Simulation summary

Within r2SCAN meta-GGA, CdZnSeS (P3m1) is found to have a refractive indices for light polarised (across c) of 2.438 and a refractive indices for light polarised (along c) of 2.484.
GaHfSbO6 (P42nm) was studied in r2SCAN meta-GGA, where its refractive indices for light polarised (across c) equals 2.001 and its refractive indices for light polarised (along c) equals 2.113.